DFT results

With PBEsol+D3(BJ), we obtain for a (0001) slab of ilmenite zinc tin trioxide (18.7 Å film) (remark: doubtful: it includes the strain energy of another functional's geometry) a surface energy of 1.06 J/m2.
Calculations on a (11-20) slab of In3NiPd (space group P3m1, No. 156) (8.9 Å film) with PBEsol yield a surface energy of 1.05 J/m2.
With PBE, we obtain for the (010) surface of Y2AlSnSi2 (space group C2/m) (6.2 Å film) (remark: doubtful: it includes the strain energy of another functional's geometry) a surface energy of 0.88 J/m2.
Calculations on the (010) surface of Sc2TiSiO7 (space group Cm) (13.2 Å film) with SevenNet-0+D3(BJ) (machine-learned potential) yield a surface energy of 1.49 J/m2.
Calculations on a (11-20) slab of GeSi3C3Sn (space group P3m1, No. 156) (5.1 Å film) with PBE yield a surface energy of 1.02 J/m2.
With PBEsol, we obtain for the (110) surface of AgCoAl (space group I4mm) (8.2 Å film) a surface energy of 1.76 J/m2.
Calculations on a (11-20) slab of 2H-NbLiS2 (space group P63/mmc, No. 194) (8.3 Å film) with PBE (remark: doubtful: it includes the strain energy of another functional's geometry) yield a surface energy of 1.52 J/m2.
With r2SCAN, we obtain for a (001) slab of rutile chromium(IV) oxide (7.2 Å film) (remark: doubtful: it includes the strain energy of another functional's geometry) a surface energy of 1.77 J/m2.
With PBE, we obtain for a (11-20) slab of hexagonal close-packed aluminium (5.7 Å film) a surface energy of 0.91 J/m2. As measured, Al (Fm-3m) has a mean surface energy of 0.98 J/m² (crystal-vapor).
With PBEsol, we obtain for a (010) slab of NiPdGeSi (space group P21/m, No. 11) (3.4 Å film) a surface energy of 1.36 J/m2.
Calculations on a (10-10) slab of AlSc2N3 (space group P-3m1, No. 164) (8.0 Å film) with PBEsol yield a surface energy of 3.22 J/m2.
With PET-OMat-S (machine-learned potential), we obtain for a (001) slab of β-iron tetraphosphide (19.2 Å film) a surface energy of 0.76 J/m2.
With PBE, we obtain for a (001) slab of molybdenum(IV) telluride (space group Pa-3, No. 205) (13.5 Å film) (remark: doubtful: the cells may differ in a second way, such as a distortion that only some of them made, so their differences needn't come from the stated change) a surface energy of -0.14 J/m2.
Calculations on the (11-20) surface of wurtzite AlAs (space group P63mc) (6.0 Å film) with PBE+D3(BJ)-ATM yield a surface energy of 0.90 J/m2.
Calculations on a (111) slab of L12 Ni3Mn (space group Pm-3m, No. 221) (8.1 Å film) with PBEsol yield a surface energy of 2.44 J/m2.
Calculations on the (110) surface of AgCuNiSn (space group F-43m) (4.4 Å film) with LDA (remark: doubtful: it includes the strain energy of another functional's geometry) yield a surface energy of 1.42 J/m2.
With LDA, we obtain for a (100) slab of NiIrGe2 (space group Pmn21, No. 31) (7.3 Å film) (remark: doubtful: it includes the strain energy of another functional's geometry) a surface energy of 1.94 J/m2.
Calculations on a (11-20) slab of PbAlZr4 (space group P-6m2, No. 187) (10.0 Å film) with PBEsol yield a surface energy of 1.53 J/m2.
Calculations on a (11-20) slab of TlScSe2 (space group R-3m, No. 166) (3.9 Å film) with PET-MAD-S 1.6 (machine-learned potential) yield a surface energy of 0.38 J/m2.
With LDA, we obtain for a (110) slab of aluminium nitride (space group Fm-3m, No. 225) (5.7 Å film) (remark: doubtful: it includes the strain energy of another functional's geometry) a surface energy of 3.64 J/m2.
With r²SCAN+rVV10, we obtain for the (010) surface of In3AlGaP5 (space group Cm) (8.1 Å film) a surface energy of 0.91 J/m2.
Calculations on a (100) slab of Hg2MgTe3 (space group I-4m2, No. 119) (9.2 Å film) with SevenNet-l3i5 (machine-learned potential) yield a surface energy of 0.14 J/m2.
With PET-OMat-S (machine-learned potential), we obtain for the (100) surface of Pt2GeSi (space group Pmn21) (5.4 Å film) a surface energy of 1.18 J/m2.
With LDA, we obtain for the (110) surface of Al2Cu (space group Immm) (6.8 Å film) (remark: doubtful: it includes the strain energy of another functional's geometry) a surface energy of 0.97 J/m2.